Computed values

Calculations on InPrSr2Se5 [Cmc21] with HSE06 (remark: without spin-orbit coupling) yield an assured hole Fermi surface complexity factor (HSE06) of 1.8, an assured hole density-of-states effective mass (HSE06) of 2.42 m0, an electron Fermi-surface complexity factor calculated with the HSE06 hybrid functional of 1.1, a m_e* (HSE06, lightest direction) of 0.17 m0, a m_e* (HSE06, heaviest direction) of 0.61 m0 and a minimum vertical separation between the two lowest conduction bands near the CBM (HSE06) of 0.29 eV.